Simulation summary

DFT-r2SCAN run on Sc4CoPd2Zn (space group R-3m, no. 166) finished: density of states N(E) averaged over approximately E_F ± 0.4 eV = 0.604 states/eV per atom
DFT-HSE06 run on Cu6Zn5Al (space group Cmmm, no. 65), (0 1 0) surface, t_film = 12.6 Å finished: theoretical bandgap = 0.00 eV
r²SCAN+D3(BJ) run on CdI2-type hafnium(IV) telluride, Sn at the Te position, substituted fraction x = 1/18 finished: density of states N(E) averaged over approximately E_F ± 0.4 eV = 0.304 states/eV per atom
DFT-r2SCAN run on Cr3CAs (space group Cmcm, no. 63), (1 1 0) surface, t_film = 5.6 Å (remark: not the ground state; doubtful) finished: work function φ = 4.02 eV